Task: estimate the PBE+D3(BJ) result for a two-dimensional structure of Sb<sub>2</sub>SeTe<sub>2</sub> (Pm) (layer count 1) (remark: doubtful).
Answer: ionization potential 5.08 eV

Q: What does HSE06@PBE give for the (11-20) surface plane of ordered Cd<sub>0.5</sub>Zn<sub>0.5</sub>Se (P3m1) (film thickness 4.2 Å)?
A: The ionization potential is 6.66 eV.

Q: What does DFT (PBE) give for the (100) surface of α-cristobalite SiO2 (P41212) (7.4 Å film)?
A: The ionization potential is 7.99 eV.
In the lab, SiO2 (amorphous) shows an ionisation energy of 9.4 eV.

Q: What does RPBE give for the (11-20) surface plane of ordered ZnS<sub>0.5</sub>Se<sub>0.5</sub> (P3m1) (film thickness 5.9 Å)?
A: The ionization potential is 5.99 eV.

Q: What does PBE+D3(BJ) give for the (11-20) surface plane of trigonal Mg<sub>3</sub>Bi<sub>2</sub> (film thickness 9.4 Å)?
A: The ionization potential is 4.12 eV.

Q: What does r²SCAN+D3(BJ) give for a two-dimensional structure of InTeI (P2<sub>1</sub>/c) (layer count 1)?
A: The ionization potential is 6.40 eV.

Q: What does vdW-DF-C09 give for the (001) surface plane of ordered Ge<sub>0.5</sub>Si<sub>0.5</sub>O<sub>2</sub> (P2<sub>1</sub>) (film thickness 14.1 Å)?
A: The ionization potential is 7.97 eV.

Task: estimate the HSEsol result for the (11-20) surface plane of AgCuCl<sub>2</sub> (P3m1) (film thickness 3.9 Å).
Answer: ionization potential 6.32 eV

Task: estimate the vdW-DF-cx result for a sheet of α-SnO (P4/nmm) (3 layers).
Answer: ionization potential 4.20 eV
Experimentally, SnO (P4/nmm) has an ionisation energy of 4.65 eV (film, p-type, measured in air, photoelectron spectroscopy in air).

Task: estimate the HSE06@PBE result for the (11-20) surface plane of ordered KCl<sub>0.5</sub>I<sub>0.5</sub> (R-3m) (film thickness 11.4 Å).
Answer: ionization potential 6.02 eV

Task: estimate the DFT-LDA result for the (100) surface plane of ZrO<sub>2</sub> (P4<sub>2</sub>/nmc) (film thickness 3.6 Å).
Answer: ionization potential 6.47 eV

Q: What does DFT (r2SCAN) give for the (110) surface plane of chalcopyrite AgInS<sub>2</sub> (I-42d) (film thickness 8.4 Å)?
A: The ionization potential is 6.06 eV.